Calculated properties

Hf2KN3 (space group No. 139); r2SCAN; scattering efficiency S of the strongest band at Raman shifts above 50 cm⁻¹ 612.4 10⁻⁹ per cm and steradian; combined scattering efficiency of all Raman peaks above 50 cm⁻¹ (longitudinal optical phonons omitted) 1501.2 10⁻⁹ per cm and steradian; area of the most intense Raman band as a percentage of the total spectral area 41 %; ω_max(Γ) without LO-TO splitting 816 cm^-1
LiSi6N4 (space group No. 9); r2SCAN; scattering efficiency S of the strongest band at Raman shifts above 50 cm⁻¹ 87.4 10⁻⁹ per cm and steradian; combined scattering efficiency of all Raman peaks above 50 cm⁻¹ (longitudinal optical phonons omitted) 1098.4 10⁻⁹ per cm and steradian; area of the most intense Raman band as a percentage of the total spectral area 8 %; ω_max(Γ) without LO-TO splitting 1208 cm^-1
La2BaO4 (space group No. 62); r2SCAN; scattering efficiency S of the strongest band at Raman shifts above 50 cm⁻¹ 60.9 10⁻⁹ per cm and steradian; combined scattering efficiency of all Raman peaks above 50 cm⁻¹ (longitudinal optical phonons omitted) 537.6 10⁻⁹ per cm and steradian; area of the most intense Raman band as a percentage of the total spectral area 11 %; ω_max(Γ) without LO-TO splitting 538 cm^-1